First-principles data

According to r2SCAN+rVV10, PaAs(100) on top of Cu(100) has an ideal work of separation of 2.30 J/m², a minimum distance across the interface d_min of 2.54 Å and a work function of PaAs minus that of Cu of -1.26 eV.
At the r2SCAN+rVV10 level, F-43m BN(110) on I41/amd TiO2(101) shows an ideal work of separation of 1.36 J/m², a minimum distance across the interface d_min of 1.49 Å and an interfacial dipole of 1.32 eV.
According to r2SCAN+rVV10, tetragonal PbTiO3(100) on top of ZnSe(110) has an ideal work of separation of 0.550 J/m², a minimum distance across the interface d_min of 2.00 Å and an interfacial dipole of -0.499 eV.
At the r2SCAN+rVV10 level, P-1 HfZrO4(001) [baddeleyite (001)] on Fm-3m HfO2(110) shows an ideal work of separation of 2.25 J/m², a minimum distance across the interface d_min of 1.93 Å and an interfacial dipole of 1.56 eV.